{"formula": "gaseous YCl3(SMe2)⁻", "case": "doublet, in loosely held pieces, anion of: trichloro(dimethyl sulfide)yttrium", "xc": "ωB97X-D3(BJ)", "minimum Y-Cl distance [Å]": 2.511, "interatomic distance d(Y-S) [Å]": 2.574}
{"formula": "gaseous YCl2(NCO)⁺", "case": "doublet, cation of: dichloro(isocyanato)yttrium", "xc": "ωB97X-D3(BJ)", "shortest centre–ligand Y–Cl bond distance [Å]": 2.357, "maximum Y–Cl distance (central atom to ligand) [Å]": 2.443, "interatomic distance d(Y-N) [Å]": 2.224, "θ(Cl–Y–Cl) [deg]": 117, "θ_min(Cl–Y–N) [deg]": 68, "∠(Cl–Y–N)_max [deg]": 114}